Computed values

According to r2SCAN meta-GGA, the (100) surface of ZrMnPt2 [I-4m2] (5.9 Å film) has a work function of 4.38 eV.

According to r²SCAN+SOC, a (11-20)-oriented Zr3C2 surface [R-3m, rhombohedral] (5.0 Å thin film) has a work function of 3.07 eV.

According to HSE12s, a (10-10)-oriented Al3Co2RhHf3 surface [P-62m, hexagonal] (17.8 Å thin film) has a work function of 4.00 eV.

According to HSE06 hybrid DFT, a (010)-oriented Zn2Ag5Ba surface [Immm, orthorhombic] (11.4 Å thin film) has a work function of 3.54 eV.

According to r2SCAN meta-GGA, a (010)-oriented film of MnIr2Te6 (roughly 8 angstroms thick, using the ordered phase's crystallographic axes) has a work function of 4.83 eV.

According to r²SCAN+SOC, a (001)-oriented AlPt6Mg5 surface [Immm, orthorhombic] (18.7 Å thin film) has a work function of 4.17 eV.

At the DFT (PBEsol) level, a (10-10)-oriented CrHf2B6 surface [P6/mmm, hexagonal] (18.4 Å thin film) shows a work function of 4.44 eV.

According to DFT (PBEsol), a (110)-oriented Sc8C2N3 surface [C2/m, monoclinic] (16.6 Å thin film) has a work function of 3.05 eV.

At the r²SCAN+SOC level, a (001)-oriented In4Ag surface [I4/m, tetragonal] (9.8 Å thin film) (remark: doubtful: the cells may differ in a second way, such as a distortion that only some of them made, so their differences needn't come from the stated change) shows a work function of 4.01 eV.

At the PBEsol+D3(BJ) level, a (110)-oriented film of Na2KP (slab thickness of about 8 Å, indexed in the ordered cell, Na atoms nearest the surface replaced with Ag) shows a work function of 3.38 eV.

At the DFT (PBEsol) level, the (11-20) surface of La2CoRhO6 [R-3] (5.6 Å film) shows a work function of 4.72 eV.

At the HSE06 hybrid DFT level, a (100)-oriented CuAg3 surface [P4/nmm, tetragonal] (4.3 Å thin film) shows a work function of 4.14 eV.

According to r²SCAN+D3(BJ)+SOC, a (010)-oriented RuTiSi surface [Pnma, orthorhombic] (5.9 Å thin film) has a work function of 4.57 eV.

At the DFT (PBEsol) level, the (110) surface of Mg2YNi [Cmcm] (11.1 Å film) shows a work function of 3.56 eV.

According to HSE06 hybrid DFT, a (101)-oriented SnGaMg4 surface [P4/mmm, tetragonal] (3.8 Å thin film) has a work function of 3.74 eV.

According to DFT (PBEsol), a (100)-oriented film of Au6Pd2Hf (slab thickness of about 12 Å, indexed in the ordered cell, Au atoms nearest the surface replaced with Hg) has a work function of 4.42 eV.

According to r²SCAN+SOC, the (0001) surface of Hf6In2N [P-3m1] (15.3 Å film) has a work function of 4.28 eV.

According to HSE06 hybrid DFT, a (001)-oriented film of AuRa2O3 (roughly 13 angstroms thick, using the ordered phase's crystallographic axes) has a work function of 1.31 eV.

At the HSE06 hybrid DFT level, a (100)-oriented Ag5Au3 surface [I-4m2, tetragonal] (8.1 Å thin film) shows a work function of 4.21 eV.

At the DFT (PBEsol) level, a (10-10)-oriented SnY2C surface [P6_3/mmc, hexagonal] (9.3 Å thin film) shows a work function of 3.05 eV.

At the r2SCAN meta-GGA level, a (10-10)-oriented PdMnS2 surface [R-3m, rhombohedral] (5.4 Å thin film) (remark: doubtful) shows a work function of 5.64 eV.

At the DFT (PBEsol) level, a (10-10)-oriented Al3PdCa2 surface [P6_3/mmc, hexagonal] (14.5 Å thin film) shows a work function of 2.99 eV.

At the DFT (PBEsol) level, a (10-10)-oriented Al3IrNb2 surface [P6_3/mmc, hexagonal] (4.5 Å thin film) shows a work function of 3.85 eV.

At the DFT (PBEsol) level, the (110) surface of Nb3Au2 [I4/mmm] (4.8 Å film) shows a work function of 4.59 eV.

At the r²SCAN+rVV10 level, a (10-11)-oriented Sn2Ni3 surface [R-3m, rhombohedral] (4.4 Å thin film) shows a work function of 4.59 eV.

According to HSE12s, a (101)-oriented film of PdPt4Fe (thickness ~11 Å, Au replacing the outermost Pt atoms) (remark: doubtful) has a work function of 4.98 eV.

At the r2SCAN meta-GGA level, a (100)-oriented Bi2SnBa2 surface [P4/mbm, tetragonal] (8.4 Å thin film) shows a work function of 2.58 eV.

According to HISS, the (10-10) surface of In3SbTe2 [P-3m1] (14.9 Å film) (remark: doubtful: this k-mesh is coarse for a metal) has a work function of 4.59 eV.

At the HISS level, a (110)-oriented RuV3 surface [Fm-3m, cubic] (4.2 Å thin film) shows a work function of 4.55 eV.

According to TASK, the (001) surface of SrMgGe3 [Cmcm] (8.1 Å film) (remark: doubtful) has a work function of 3.64 eV.

At the r²SCAN+rVV10 level, a (10-10)-oriented Cu4ScLa surface [P6/mmm, hexagonal] (14.6 Å thin film) shows a work function of 4.03 eV.

According to GAM, a (10-10)-oriented AlPd2Sr surface [P6_3/mmc, hexagonal] (11.3 Å thin film) has a work function of 3.36 eV.